DFT results

When manganese niobium gallium carbide (MnNbGaC) [No. 187] is calculated with PET-OMat-S (machine-learned potential), the lowest ω$_{opt}$(Γ) (< 0 if imaginary) is 84.69 1/cm.
When lead bismuth oxide (PbBi$_2$O$_4$) [No. 12] is calculated with MACE-MPA-0 (machine-learned potential), the Hill-averaged shear modulus G$_H$ is 19.66 GPa, the VRH-averaged elastic modulus E is 51.04 GPa, the Poisson's ratio ν$_H$ in the Hill approximation is 0.298, the aggregate compressional wave velocity V$_P$ is 2.858 km s⁻¹, the transverse acoustic velocity v$_T$ in polycrystalline form is 1.533 km s⁻¹ and the θ$_D$^el is 189.2 K.
When ordered Hg$_{0.5}$Mg$_{0.5}$S [No. 160] is calculated with HSE06@PBE, the calculated E$_g$^dir is 1.694 eV.
When vanadium tin platinum sulfide (VSn$_2$PtS$_8$) [No. 10] (-1.2% uniaxial deformation along [100]) is calculated with OFR2, the magnetic moment per atom is 0.08 μB per atom.
We ran PBEsol+D3(BJ) on α-quartz germanium dioxide [No. 152] and found that its m$_e$* is 0.39 m_e.
We ran HSE06 hybrid DFT on barium magnesium copper arsenide (Ba$_3$Mg$_2$Cu$_2$As$_4$) [No. 164] and found that its calculated E$_g$ is 0.83 eV.
We ran HSE06 hybrid DFT on indium vanadate-III (biaxial ε$_∥$ = +2%, (001) plane) and found that its calculated E$_g$^dir is 4.789 eV, its energy difference ΔE with respect to the unstrained lattice is 6.464 meV atom⁻¹ and its direction-averaged in-plane stress σ$_{ip}$ (positive for tension) is 3.782 GPa.
When titanium aluminum tin carbide (Ti$_4$AlSnC$_2$) [No. 187] is calculated with LAK, the formation energy from the elements is -0.72 eV atom⁻¹.
We ran DFT (PBEsol) on Cs$_3$AsO$_2$S$_2$ [No. 44] and found that its volume per atom is 31.2 A^3/atom.
When Ca$_3$Fe$_2$O$_5$Br$_2$ [No. 139] (biaxial ε$_∥$ = -3%, (001) plane) is calculated with rev-vdW-DF2, the magnetic moment per atom is 0.55 μB per atom.
We ran DFT (PBEsol) on chromium nickel silicide (Cr$_3$NiSi$_4$) [No. 146] and found that its formation energy from the elements is -0.41 eV atom⁻¹.
When pyrochlore Lu$_2$Pt$_2$O$_7$ is calculated with HSE06 hybrid DFT, the strong-absorption onset (α = 10 μm⁻¹) is 4.511 eV, the R(589 nm) is 17.76 %, the RI at 589 nm is 2.457, the imaginary part of the refractive index at 589 nm is 0.000, the RI at 193 nm is 1.839 and the imaginary part of the refractive index at 193 nm is 1.500.
When In$_5$BP$_4$Sb$_2$ [No. 8] is calculated with DFT (PBEsol), the volume per atom is 25.2 A^3/atom.
We ran DFT (PBEsol) on barium platinum boride (BaPt$_2$B$_2$) [No. 139] and found that its formation energy from the elements is -0.33 eV atom⁻¹.
We ran PET-OMAD-S (machine-learned potential) on AgSn2InTe4 [P2/m] and found that its volume per atom is 28.3 A^3/atom.
We ran DFT (PBEsol) on Ta2CoZn [P4/mmm] and found that its average DOS within approximately ±0.2 eV of the Fermi level is 0.755 states/eV per atom, its mean magnitude of the group velocity on the Fermi surface is 3.336 10⁵ m/s, its Hill-averaged shear modulus G$_H$ is 80.07 GPa, its VRH-averaged elastic modulus E is 211.4 GPa, its C$_{11}$ is 326.2 GPa and its C$_{12}$ is 121.5 GPa.